compound; space group; case; functional; remark; result
clean Si(100)-p(2×2) with buckled dimers; -; C atom (bonded to 3 H and C) of intact adsorbed EtCOOH, surface coverage 0.85 nm⁻²; PBEsol ΔSCF on r2SCAN+rVV10 geometries; not checked against measurements; core-level C 1s binding-energy shift (relative to C bonded to 3 H and C in gaseous EtCOOH) -1.37 eV
α-Al2O3; R-3c; Mn_Al, orientation-averaged, defect charge -1, spin moment 5 μB, concentration 1·10²⁰ cm⁻³, neglecting scattering by free electrons and holes; HSE06 (partly with r2SCAN force constants) + T-matrix and Boltzmann transport; "the same calculation in r2SCAN missed its lab check on dopants that give free carriers; leaves out scattering by the defect's spin or reorientation"; lattice thermal conductivity at 300 K (with only the defect's mass change) 34.7 W/(m K)
amorphous In-Ga-Zn oxide (In:Ga:Zn = 2:3:1); -; "O atom (bonded to 1 In and 2 Ga; 3.27 Å from the defect) at an O vacancy (charge +2; the missing O was bonded to 1 In and 2 Ga; nearest metals In at 2.1 Å, Ga at 2.3 Å, Ga at 2.5 Å, Ga at 2.6 Å and Ga at 3.5 Å)"; LAK on r2SCAN geometries; "such values missed their lab check; a learned potential made the glass"; quadrupole coupling C_Q of ¹⁷O 2.75 MHz
non-crystalline Hf2Si2O5N2; -; reaction Si-O + H2O → Si-OH + H-O of one molecule with one Si-O bond, at one representative 1.7 Å bond, attacked Si coordinated to 3 O and 1 N, leaving O coordinated to 2 Si and 1 Hf at 121° and 127° to that bond; r2SCAN+rVV10; "this method missed its lab check on reaction energies; a learned potential made the glass; other bonds change too; the search is unsure in glasses with a metal"; "free energy of reaction (each gas at 1 bar, 25 °C) 1.12 eV; free energy of reaction (each gas at 1 bar, 400 °C) 1.77 eV; free energy of reaction (each gas at 1 bar, 900 °C) 2.61 eV"
reaction Ti(CH3)F3* → TiF3* + CH3* on Al-terminated γ-TiAl(110); -; -; RPBE//rev-vdW-DF2; -; activation barrier from the adsorbed reactant 0.96 eV
bare TiN(100); -; "reaction RuO4 → RuO3* + O* at a full inhibitor layer of butanethiol (bound by BuSH → C4H9S* + ½ H2; 5.6 per nm²), less one molecule per cell,, 1.78 nm² cell, gas at 10 Pa"; transition-state theory on rev-vdW-DF2//r2SCAN+rVV10; "not checked against measurements; from a constrained structure, not a true saddle; its electronic state is in doubt; the inhibitors move aside, over an unknown barrier; the reference layer relaxed to a lower form; the top may be a constrained point on the way into the layer; with estimated vibrations"; "log10 of the reverse rate constant in s⁻¹ (250 °C) -25.4; log10 of the reaction probability per collision (250 °C) -3.5"
KNi2In9; P6/mmm; relaxed using the r2SCAN functional; PBEsol; -; "product ρλ of resistivity and mean free path (constant mean free path, along a) 26.1 ×10⁻¹⁶ Ω m²; product ρλ of resistivity and mean free path (constant mean free path, along c) 17.0 ×10⁻¹⁶ Ω m²; product ρλ of resistivity and mean free path (constant mean free path, from the conductivity's mean over directions) 22.1 ×10⁻¹⁶ Ω m²"
Al(CH3CH(CH2)CH3)2(ad) + ScBr3(ad) → Al(CH3CH(CH2)CH3)2Br(ad) + ScBr2(ad) on Al3Sc(111) (Al/Sc-terminated); -; -; RPBE//rev-vdW-DF2; this method puts whole depositions too far uphill; reaction energy (each species adsorbed separately) 0.90 eV